Calculated properties

r2SCAN+rVV10 run on single Ir adatom on a pseudomorphic Ir bilayer on the Ru(0001) surface (remark: the added element's arrangement is assumed) finished: d(ad–Ir), shortest, most stable site = 2.43 Å, had at the global-minimum site (zero at the clean surface's outermost atom) = 1.83 Å, Bader charge at the lowest-energy site = -0.04 e, abs(μ_spin) on the adatom (Hirshfeld, lowest site) = 0.73 μ_B, energy in the hcp hollow less that in the fcc hollow = -0.112 eV
r2SCAN (VASP) run on Ge (Fd-3m), lead replacing germanium at the intrinsic stacking fault on the (111) plane, q = 0 (remark: not checked against measurements) finished: segregation energy at the site closest to the fault plane (negative = bound) = -0.058 eV, Δγ per 1% of sites (dilute random solution estimate) = -0.9 mJ/m²
a collision-limit estimate on r2SCAN-D4//PBE0-D3(BJ) run on gas-phase reaction NiCl2(OMe2) → NiCl2 + Me2O (remark: not checked against measurements) finished: upper-limit estimate of log10(k∞ / s⁻¹) at T = 200 °C = 7.7, upper-limit estimate of log10(k∞ / s⁻¹) at T = 300 °C = 9.2, upper-limit estimate of log10(k∞ / s⁻¹) at T = 400 °C = 10.3
PBEsol ΔSCF on r2SCAN+rVV10 geometries run on α-cristobalite SiO2(101) with 4.9 single silanols per nm², C atom (bonded to 3 C and Y; one of 3 alike) of intact adsorbed Y(MeCp)3, coverage 0.61 per nm² (remark: its lab check passed, but had no case like this) finished: C 1s XPS binding energy referred to the vacuum level of the surface before adsorption and calibrated to a single measured peak = 289.35 eV
PBEsol ΔSCF on r2SCAN+rVV10 geometries run on gaseous 4-methylamino-3-penten-2-one (Hacnac), N atom (bonded to H and 2 C; donating an H bond to O), free gas-phase molecule finished: N 1s BE (vs. E_vac, one-point calibration to experiment) = 405.11 eV, N 1s core-level shift with respect to N bound to 3 H atoms in gaseous NH3 = -0.41 eV
LC-ωPBE-D3(BJ)/SMD//B3LYP-D4 with no outer waters run on aqueous equilibrium [FeF3(H2O)2]⁻ + F⁻ ⇌ [FeF4]²⁻ + 2 H2O (remark: the same calculation in ωB97M-V/SMD missed its lab check; the method's mean absolute error on like measurements is 8.8 log units) finished: decadic logarithm of the complexation constant at 25 °C = 9.3
r2SCAN-D4//ωB97X-D3(BJ) run on O⁻ formation from gaseous HfOF2 by electron-induced ion-pair dissociation, leaving HfF2⁺ (remark: not checked against measurements) finished: thermodynamic threshold energy at 0 K = 13.10 eV
PBE0-D3(BJ)//ωB97X-D3(BJ) run on the gas-phase dissociative ionization e⁻ + AlCl2(NCO) → AlCl2 + NCO⁺ + 2 e⁻ (remark: not checked against measurements) finished: thermodynamic threshold energy at 0 K = 16.75 eV
ωB97M-V/C-PCM//B3LYP-D4 run on Si–Ge bond cleavage in SiH(GeH3)(OH)-GeH3 (a cluster model of SiGe) by OH⁻ in aqueous solution, associative pathway, 3 additional explicit waters, etchant concentration 1 mol/L (remark: this method missed its lab check) finished: Gibbs energy ΔG of the post-reactive complex relative to the reactants at infinite separation (25 °C) = -88.9 kJ/mol
r2SCAN-D4/SMD//B3LYP-D4 run on the aqueous cleavage of the Sn-O bond of Sn(OH)3-OIn(OH)2(H2O) (a cluster model of an oxide of In, Ga, Zn or Sn, such as IGZO or ITO) by HF, 3 further explicit waters, etchant at 1 mol/L, a path on which the metal first binds the new group (remark: this method missed its lab check; the change with temperature is unreliable; the metal has fewer neighbors than in many solids, so may react far more easily than its film; the metal may hold too few waters; ωB97M-V's barriers on metals are below measured ones; forms with a further bridge, which can be much lower, were left out) finished: per-bond log10 TST rate (rate in s⁻¹) for 1 M etchant at T = 80 °C = 4.9
HSE06 run on monoclinic HfO2 (P21/c), Be on Hf's site, net spin 0 μB at charge 0 and 1 μB at charge -1, in a metastable form at charge -1 (remark: it has rearranged away from the named sites; the same atoms are lower as another defect; one charge is never the lowest (negative U); the carrier changes its orbital on the way; one vibration describes it poorly; the host also self-traps holes; from an extrapolated curve; such barriers missed their lab check, and real ones can be far lower) finished: Eb (Marcus), hole capture, q = -1 = 0.17 eV
r2SCAN+rVV10 run on Cu2O(100) with 5.6 bridging OH/nm² (model of native copper oxide), reaction Ru(PhEt)(Et-chd) → Ru(PhEt)* + Et-chd (Ru(PhEt)(Et-chd) = (1-ethyl-1,4-cyclohexadiene)(ethylbenzene)ruthenium), A = 1.43 nm² per cell finished: Bader charge of the reacting O atom at the transition state = -1.18 e, Bader charge of the reacting Ru atom at the transition state = 0.46 e
PBEsol (partly with r2SCAN force constants) + T-matrix and Boltzmann transport run on cubic GaAs, Ga-site Ge (GeGa), N_defect = 1e20 cm^-3, charge state +1, free-carrier scattering omitted (remark: the same calculation in r2SCAN missed its lab check on dopants that give free carriers) finished: mean phonon-defect scattering rate at 0.5 THz (mass perturbation only) = 2.4e-05 ns⁻¹, mean phonon-defect scattering rate at 1 THz (mass perturbation only) = 0.00051 ns⁻¹, mean phonon-defect scattering rate at 1.5 THz (mass perturbation only) = 0.0052 ns⁻¹, mean phonon-defect scattering rate at 2 THz (mass perturbation only) = 0.046 ns⁻¹, mean phonon-defect scattering rate at 3 THz (mass perturbation only) = 0.077 ns⁻¹, mean phonon-defect scattering rate at 4 THz (mass perturbation only) = 0.014 ns⁻¹
r2SCAN+rVV10 run on HfCp2Cl2 adsorbed on β-Si3N4(0001) with 6.0 NH2 and 6.0 NH per nm², intact molecule, surface coverage 0.67 nm^-2 (remark: not checked against measurements) finished: ΔE_ads (negative means binding) = -0.77 eV
transition-state theory on rev-vdW-DF2//r2SCAN+rVV10 run on clean (111) facet of Pt, Mo(C6H6)2 adsorbed, A = 1.07 nm² per cell (remark: this method missed its lab check on desorption; crowded by its periodic images; its electronic state is in doubt; the adsorbed molecule has a nearly broken bond) finished: Arrhenius E_des for intact molecular desorption at 250 °C = 2.93 eV, log10 of the molecular desorption rate constant in s⁻¹ at 150 °C = -15.5, log10 of the molecular desorption rate constant in s⁻¹ at 250 °C = -8.8, log10 of the molecular desorption rate constant in s⁻¹ at 350 °C = -4.3, log10 of the molecular desorption rate constant in s⁻¹ at 450 °C = -1.1
PBEsol run on tetragonal (P42/nmc) ZrO2 with Ce on 6.25% of the cation sites, clamped to the polar phase's (001) plane at -2% biaxial strain, in its own lowest orientation, one quasi-random Zr30Ce2O64 cell (remark: the same calculation in r2SCAN+rVV10 missed its lab check) finished: film energy relative to the polar orthorhombic phase (Pca2_1) film = 1.3 meV per formula unit
HSE06 on r2SCAN geometries run on amorphous In-Ga-Zn oxide (In:Ga:Zn = 4:2:3), O atom (bonded to 1 In and 2 Ga at 1.80 to 2.17 Å), defect-free, quenched sample 2 (remark: such values missed their lab check; a learned potential made the glass) finished: electric quadrupole coupling constant C_Q of the O-17 nucleus = 5.22 MHz
LAK on r2SCAN geometries run on amorphous oxide with a metal composition of In:Ga:Zn = 2:3:1, O atom (bonded to 2 Ga and 1 Zn; 2.31 Å from the defect) at an O vacancy (charge 0; the missing O was bonded to 1 In and 3 Ga; nearest metals In at 1.8 Å, Ga at 2.0 Å, Ga at 2.3 Å, Ga at 2.3 Å and Zn at 3.5 Å) (remark: such values missed their lab check; a learned potential made the glass) finished: electric quadrupole coupling constant C_Q of the O-17 nucleus = 4.80 MHz
r2SCAN-D4//ωB97X-D3(BJ) run on the gas-phase dissociative ionization e⁻ + SiH2BrI → SiH2Br + I⁺ + 2 e⁻ (remark: not checked against measurements) finished: thermodynamic threshold energy at 0 K = 13.41 eV
optB88-vdW//rev-vdW-DF2 run on the reaction H2O* → OH* + H* on Mo(321) (remark: not checked against measurements) finished: ΔE_rxn (species adsorbed separately) = -1.76 eV
ωB97M-V//PBE0-D3(BJ) run on gas-phase reaction Al(CH2CHCH2)(C2H5)2 → AlH(CH2CHCH2)(C2H5) + C2H4 (remark: this method missed its lab check on main-group barriers; a bond opens before this saddle, over an unknown barrier) finished: activation enthalpy at 298 K (one step) = 135.5 kJ/mol
HSE06 run on diamond cubic Si, interstitial C atom adjacent to an interstitial N atom (C(i)–N(i)), charge 0, spin 1/2, about Cs symmetry, nucleus: Si with 4 Si at 2.33 to 2.36 Å, 3.15 Å from the atom with the most spin, mean of 2 alike finished: net spin within the atom's Voronoi cell = 0.035 electrons, s contribution to the site's PAW-sphere spin magnetisation = 0.004 electrons, PAW-sphere p spin population of the atom = 0.013 electrons, d contribution to the site's PAW-sphere spin magnetisation = 0.001 electrons
PBE0-D3(BJ)//ωB97X-D3(BJ) run on gas-phase dissociation Co(CO)(NO)(NCMe) → Co(CO)(NCMe) + NO, NCMe: acetonitrile (remark: not checked against measurements; the double hybrid and the other functionals disagree) finished: bond cleavage energy at 0 K = 1.70 eV
r²SCAN run on amorphous oxide with a metal composition of In:Ga:Zn = 1:3:2, Ga atom (bonded to 4 O; 2.78 Å from the defect) at an O vacancy (charge +2; the missing O was bonded to 1 Ga and 2 Zn; nearest metals Zn at 2.4 Å, Zn at 2.6 Å, Ga at 2.8 Å, Ga at 3.4 Å and Ga at 3.4 Å) (remark: not checked against measurements; a learned potential made the glass; without the cell's charged background, about 0.2 eV higher per unit of positive charge; with the core hole its sign may differ) finished: initial-state Ga 1s core-level shift (CLS) from the mean Ga binding energy in the defect-free film = 0.60 eV, initial-state chemical shift of the Ga 1s XPS binding energy from the same atom's defect-free value = 0.51 eV